DFT results

Zn3 Zr2(100) surface (#127), 12.9 Å film
functional: HSE06
computed VBM–CBM gap: 0.00 eV

Mg1 S1 Se1 Zn1(10-10) surface (#186), 10.4 Å film
functional: HSE06
computed VBM–CBM gap: 2.90 eV

ScHfRuCo (P4mm), (110) surface, 6.7 Å film
functional: HSE06
computed VBM–CBM gap: 0.00 eV

imiterite (Ag2HgS2)
functional: PBEsol
computed VBM–CBM gap: 0.47 eV

Al2BPAs2 (P3m1), (11-20) surface, 5.6 Å film
functional: r2SCAN
computed VBM–CBM gap: 0.57 eV

In1 Sb1 (#136)
functional: HSE06
computed VBM–CBM gap: 0.33 eV
measured: In1 Sb1 (zincblende, F-43m): band gap = 0.18 eV (298 K)

alpha-Rb2Te(010) surface, 5.5 Å film
functional: HISS
computed VBM–CBM gap: 2.22 eV
measured: bulk Rb2Te (phase not stated): band gap = 3.3 eV

Mg1 Sb1 Zr1(100) surface (#129), 10.8 Å film
functional: HSE12+SOC
computed VBM–CBM gap: 0.00 eV